Calculated properties

- Sr3Pb2Ti6SnO18 (Amm2): SCAN ΔH<sub>f</sub> -3.00 eV per atom
- VCu<sub>2</sub>CsO<sub>4</sub> (I-42d): r²SCAN+U ΔH<sub>f</sub> -1.63 eV per atom
- Fe<sub>2</sub>O<sub>3</sub>CF<sub>4</sub> (P2<sub>1</sub>/c): r²SCAN+U+rVV10 ΔH<sub>f</sub> -2.04 eV per atom
- TaF<sub>3</sub> (C2/m): r²SCAN+rVV10 ΔH<sub>f</sub> -2.91 eV per atom